Computed values

compound  space group  system  theory  result
ordered Sn$_{0.25}$Si$_{0.75}$  #59  -1.5% equibiaxial strain in (010)  GFN1-xTB (tight binding)  average volume per atom 23.7 Å³ per atom
HfMoSi  #69  -  DFT-r2SCAN  electron-phonon interaction constant lambda 0.615; electron mean free path (EMFP) at 300 K 3.003 nm